DFT results

When Ir$_7$Sn (#225) (+0.8% [110] uniaxial strain) is calculated with HSE06, the electronic DOS in a window of about ±0.2 eV centered on the Fermi energy is 0.510 states/eV per atom.
We ran PET-MAD-S 1.6+D3(BJ) (machine-learned potential) on Sn$_3$S$_5$Te (#157) and found that its frequency of the lowest Γ-point optical mode (negative values denote imaginary frequencies) is 65.19 cm^-1.
When CrV2MoO6 (R3) (-1.6% biaxial strain in the (0001) plane) is calculated with PBEsol, the electronic DOS in a window of about ±0.2 eV centered on the Fermi energy is 0.574 states/eV per atom, the spin polarization near E$_F$ is -10.62 %, the largest atomic spin magnetic moment is 1.954 μ_B, the strain-induced change in total energy is 4.397 meV per atom and the mean biaxial stress (tension positive) is -4.573 GPa.
We ran PBEsol on PbGe3S4 (Pmmm) and found that its electronic DOS in a window of about ±0.2 eV centered on the Fermi energy is 0.018 states/eV per atom.
We ran PBE0 on In$_5$As$_3$S$_3$ (#25) ((010) plane strained biaxially by +3.6%) and found that its calculated minimum direct band gap is 1.537 eV.
We ran PET-OMat-S (machine-learned potential) on CoPt6Sn (P4/mmm) (+2% biaxial strain in the (001) plane) and found that its atomic volume is 16 Å³ per atom.
We ran WC on FeCoPtNi (#10) and found that its calculated band-gap energy is 0.0 eV.
When ZnCu2Al2Te6 (P1) is calculated with PBEsol, the formation enthalpy is -0.2 eV per atom.
When ZrNbGaC (#164) (P3m1 ordering, 0% unlike pairs) is calculated with HSE06 (remark: doubtful: it includes the strain energy of another functional's geometry), the total energy with respect to the P-6m2 configuration with 33% unlike-atom pairs is 17.93 meV per atom.
When SrO (P63/mmc) (-1% biaxial strain in the (11-20) plane) is calculated with HSE06, the calculated minimum direct band gap is 4.568 eV, the 50th-percentile optical transition energy is 10.64 eV, the strain-induced change in total energy is 1.894 meV per atom and the mean biaxial stress (tension positive) is -2.051 GPa. Measurements on unstrained SrO (NaCl structure, Fm-3m) find a smallest direct gap of 5.79 eV (2 K, at X).
We ran HSE12s on CrCoPt2 (P4/mmm) (+4.5% biaxial strain in the (001) plane) (remark: doubtful: it relaxed to a cell whose proportions differ from the given one's by over 8%) and found that its net magnetic moment μ is 1.7 μB per atom.
We ran LDA on Sc6Ag2Ga3Sn (I4mm) (remark: doubtful: it includes the strain energy of another functional's geometry) and found that its formation enthalpy is -0.5 eV per atom.
We ran PBEsol on La$_2$Ru$_3$CoIn$_4$ (#115) and found that its formation enthalpy is 0.0 eV per atom.
We ran r2SCAN on Rh5Pt (P-62m) and found that its formation enthalpy is 0.0 eV per atom.
We ran TM on TaGeW$_2$Si$_2$ (#38) and found that its electronic DOS in a window of about ±0.2 eV centered on the Fermi energy is 0.568 states/eV per atom.
When orthorhombic TiNiSi (Pnma) is calculated with WC, the electronic DOS in a window of about ±0.4 eV centered on the Fermi energy is 0.540 states/eV per atom.
We ran HSE06 on TaRu3 (Pm-3m) (on the lattice of VRu3) and found that its electronic DOS in a window of about ±0.2 eV centered on the Fermi energy is 0.777 states/eV per atom, its avg. Fermi velocity v$_F$ is 6.676 10⁵ m/s, its modulus of rigidity (Hill average) is 177.4 GPa, its Young's modulus (Voigt–Reuss–Hill average) is 469.8 GPa, its C$_{11}$ is 573.1 GPa and its C$_{12}$ is 381.2 GPa.
When thortveitite-type In2Ge2O7 (C2/m) (-2.4% biaxial strain in the (100) plane) is calculated with PBE0-1/3, the calculated band-gap energy is 5.6 eV. Measurements on unstrained In2Ge2O7 (C2/m) find a band gap of 4.43 eV.
We ran r2SCANh on Mg$_2$HfZrN$_4$ (#10) ((001) plane strained biaxially by +1%) and found that its calculated minimum direct band gap is 2.135 eV.
When rock-salt GaN (#225) ((110) plane strained biaxially by -1.5%) is calculated with LDA, the strain-induced change in total energy is 7.917 meV per atom and the mean biaxial stress (tension positive) is -9.045 GPa.
We ran MACE-MPA-0 (machine-learned potential) on MgCd5Se6 (R3) and found that its atomic volume is 30 Å³ per atom.
We ran PET-OMat-S (machine-learned potential) on Ti$_2$Mn$_2$VFeAl$_2$ (#115) and found that its formation enthalpy is -0.3 eV per atom.
When MoNi$_3$ (#194) is calculated with RPA@r2SCAN, the E − E(Pmmn) is 67.48 meV per atom.
When CsRb$_2$MnO$_4$ (#121) (under 1.5 GPa pressure) is calculated with ωB97X, the largest atomic spin magnetic moment is 1.732 μ_B.